Calculated properties

HfNb3C2P2 in P3m1 by MACE-MPA-0 (machine-learned potential) → volume 14.0 Å³/atom
Mg2GeSiO6 in Cc by PBE0@PBE → calculated smallest direct gap 6.258 eV
ZnY2Pd3 in P4/mmm, +2% biaxial strain in the (001) plane by SG4 (remark: doubtful: the k-mesh, or the interpolation on it, may be too coarse) → density of states within about 0.2 eV of the Fermi level 0.505 states/eV per atom, energy relative to the unstrained cell 7.184 meV/atom, mean in-plane stress, positive in tension 3.084 GPa
PbSi3 in P3m1 by r2SCAN meta-GGA → density of states within about 0.4 eV of the Fermi level 0.169 states/eV per atom
ZrCoGe in Pnma, +2% uniaxial strain along [010] by PET-OMAD-S (machine-learned potential) → volume 15.1 Å³/atom
Zn2PtSn in Cmc21 by DFT (PBEsol) → volume 17.6 Å³/atom
trirutile Ta2VO6, +3% biaxial strain in the (001) plane by HSE06 hybrid DFT (remark: not the ground state) → largest spin moment on one atom 2.143 μB, median energy of the optical transitions 6.552 eV
ScTiNi in Pnma by SevenNet-l3i5 (machine-learned potential) (remark: doubtful: it relaxed to a cell whose proportions differ from the given one's by over 8%) → volume 17.2 Å³/atom
Li2ZnGeS4 in Fmm2 by GW (G0W0@HSE06) → calculated band gap 4.29 eV; vs measured: Li2ZnGeS4 (β, monoclinic, Pc): band gap 3.49 eV
Cd6S5Se in R3m by PET-OMAD-S (machine-learned potential) → volume 25.3 Å³/atom
K3Mg2F7 in I4/mmm, -2% biaxial strain in the (001) plane by r2SCAN meta-GGA → volume 13.4 Å³/atom
W3S2Se4 in P3m1, +0.5% uniaxial strain along [11-20] by r2SCAN+rVV10 → calculated band gap 0.73 eV
Cu2ZnSnS3Se in Cc, +1% biaxial strain in the (001) plane by PET-MAD-S 1.6 (machine-learned potential) → energy relative to the unstrained cell 1.248 meV/atom, mean in-plane stress, positive in tension 1.008 GPa
La4CoBi2 in P21/m by HSE06 hybrid DFT → volume 32.0 Å³/atom
FeCo3Pt3 in R3m by DFT (PBEsol) → net magnetic moment 1.26 μB/atom
Ag3AlGa2S6 in P31c, +2.4% uniaxial strain along [11-20] by B1WC → calculated band gap 2.06 eV
PdF2 (palladium(II) fluoride) in Fm-3m by r2SCAN meta-GGA → density 6.546 g/cm³, mean distance to the nearest neighbour 2.283 Å, lattice constant a 5.272 Å, shortest distance from Pd to another atom 2.283 Å; vs measured: PdF2 (tetragonal, P42/mnm): density 5.8 g/cm³
C4H4GaI3N2 in P-1 by PET-MAD-S 1.6+D3(BJ) (machine-learned potential) → lowest optical phonon at the zone centre (negative if imaginary) 11.54 cm⁻¹
RhPd8 in I4/mmm, +0.75% biaxial strain in the (001) plane by PET-OMAD-S (machine-learned potential) → energy relative to the unstrained cell 0.634 meV/atom, mean in-plane stress, positive in tension 0.928 GPa
ordered HgSe0.125Te0.875 in Fmm2 by r2SCAN meta-GGA (remark: doubtful) → lattice constant b 18.47 Å, lattice constant c 13.06 Å
Na4HClBr2 in P2/m by HSE06 hybrid DFT (remark: doubtful: it includes the strain energy of another functional's geometry) → formation energy -1.36 eV/atom
Li8WSe3O16 in P2 by DSH → calculated smallest direct gap 6.180 eV, median energy of the optical transitions 13.45 eV
MgTaPt6 in P4/mmm by HSE06 hybrid DFT (remark: without LO-TO splitting) → highest zone-center phonon frequency 279 cm-1
UWN4 in P4/mmm by SevenNet-l3i5 (machine-learned potential) → formation energy -0.47 eV/atom